Calculated properties

When alpha-MgCl2 [R-3m] (+2.4% biaxial strain in the (0001) plane) is calculated with HSE06@PBE, the calculated minimum vertical band gap is 6.610 eV. Experimentally, unstrained MgCl2 (R-3m) has a band gap of 9.2 eV.

We ran GFN1-xTB (tight binding) on rock-salt InAs [Fm-3m] (+1.6% biaxial strain in the (111) plane) and found that its strain-induced change in total energy is -1.100 meV atom⁻¹ and its ⟨σ_∥⟩ (tension positive) is -0.080 GPa.

We ran r2SCAN on O4 Si1 Sn1 [P-3m1, no. 164] and found that its electron effective mass is 0.47 mₑ.

When Al2 C2 Hf3 Ti1 [P3m1, no. 156] is calculated with PET-MAD-S 1.6 (machine-learned potential), the V/N is 15.8 Å³/atom.

We ran PET-OMAD-S (machine-learned potential) on orthorhombic nickel germanide [Pnma, no. 62] ([100], [010] shear strain component = +3.38%) and found that its strain-induced change in total energy is 5.081 meV atom⁻¹ and its shear stress σ_s is 3.700 GPa.

When Hg2 S1 Se1 [P3m1, no. 156] is calculated with PBEsol+D3, the V/N is 26.9 Å³/atom.

When Hf1 S2 Se2 Sn1 [Pm, no. 6] is calculated with PBE+D3(BJ), the V/N is 23.8 Å³/atom.

We ran HSE06 on Au2 Br3 Cl3 Cs2 [Fmm2, no. 42] and found that its calculated E_gap is 0.80 eV.